DFT results

Crystal, Space group, Case, Functional, Remark, Formation energy E_f [eV]
monoclinic ordered Hf₀.₅Zr₀.₅SeTe, P2/m, "neutral Zr vacancy (VZr), 24-atom supercell, elemental reference states", DFT (LDA), doubtful: it includes the strain energy of another functional's geometry, 5.13